crystal, space group, theory, remark, formation energy per atom [eV atom⁻¹], measured
Ti4MnIr, P4/mmm, HSE, doubtful: it includes the strain energy of another functional's geometry, -0.2, -
Sc4AgCu, P4/mmm, r2SCAN+D3(BJ), -, -0.2, -
K4Au4Se7S, Imm2, GGA-PBEsol, -, -0.6, -
In3Ga5P8, Fmm2, MACE-MPA-0 (machine-learned potential), -, -0.3, -
Y4N3, I4/mmm, SOGGA, doubtful: it includes the strain energy of another functional's geometry, -1.6, -
Ti2WGe2, P4/mbm, HSE, doubtful: it includes the strain energy of another functional's geometry, -0.5, -
CrIr2Rh, I4/mmm, HSE, doubtful: it includes the strain energy of another functional's geometry, -0.1, -
CsCl-type SmTl, -, GGA-PBEsol, -, -0.5, -
La2PtSi, P2_1/m, PET-OMAD-S (machine-learned potential), -, -1.0, -
AuAl, P6_3/mcm, r2SCAN+SOC, -, -0.4, AuAl (phase not stated): formation enthalpy = -18.5 kcal/mol (298 K)
Ca5PdAg4, P4/mmm, r²SCAN, -, -0.4, -
MnAsSe, P2_1/c, GGA-PBEsol, -, -0.3, -
CsRbHg3Sn2S8, P1, optB88-vdW, -, -0.6, -
RhCo, C2/m, GGA-PBEsol, -, 0.1, -
Pd8InGa2, Immm, PET-OMAD-S (machine-learned potential), -, -0.5, -
Ti4TaRu, C2/m, MACE-MPA-0 (machine-learned potential), -, -0.2, -
CaSn2S5, Pmmn, r2SCAN+rVV10, -, -1.0, -
AlInGa6Te6Se2, Cm, r2SCAN+D3(BJ), doubtful: it includes the strain energy of another functional's geometry, -0.5, -
InGaAl2Se6, Cm, r2SCAN+D3(BJ), -, -0.8, -
HfTi5V2N4, Pm, r²SCAN, -, -1.3, -
Cu3Al5, C2/m, PET-OMat-S (machine-learned potential), -, -0.1, -
Y6Al2N, Fm-3m, GGA-PBEsol, -, -0.6, -
Sr6SiGeN6, R3, GGA-PBEsol, -, -0.9, -
Mg2Rh2Si, P4/mbm, PET-OMat-S (machine-learned potential), -, -0.7, -
W3S5Te, Cm, vdW-DF, doubtful: it includes the strain energy of another functional's geometry, -0.7, -
Y4SiPTeSe, P2/m, DFT-LDA, doubtful: it includes the strain energy of another functional's geometry, -1.5, -
Cu2MoSe4, P-42m, rev-vdW-DF2, -, -0.3, -
Sc4Rh2CuZn, R-3m, SG4, doubtful: it includes the strain energy of another functional's geometry, -0.6, -
VHf2Se6, P-31m, DFT-LDA, doubtful: it includes the strain energy of another functional's geometry, -1.0, -
AgCuAl2Te4, I-42m, PET-OMat-S (machine-learned potential), -, -0.3, -
SrGe2P2, R-3m, BEEF-vdW, -, -0.4, -
KAuTe, P6_3/mmc, MS0, doubtful: it includes the strain energy of another functional's geometry, -0.8, -